DFT results

Crystal	System	Functional	Remark	−kB d ln k_des/d(1/T) of the gaseous product at 250 °C [eV]	log10 of the prefactor of desorption of the gaseous product in s⁻¹ at 250 °C	250 °C desorption rate constant of the gaseous product, as log10(k/s⁻¹)
methylated a-SiO2 slab modeling SiOCH, bearing 2.8 Si-CH3 groups and 1.4 OH groups per nm²	reaction O-H* + Ru(acac)3 → O-Ru(acac)2* + Hacac (Ru(acac)3 = tris(acetylacetonato)ruthenium) at a full inhibitor layer of (dimethylamino)trimethylsilane (bound by SiMe3(NMe2) + H* → SiC3H9* + C2H7N; 0.7 per nm²), 1.45 nm² supercell, gas pressure 10 Pa	transition-state theory on r2SCAN+rVV10	not checked against measurements; one patch of a glass that a learned potential made; the separated products may be too high; the slab may have a lower form; with estimated vibrations	0.72	18.0	11.1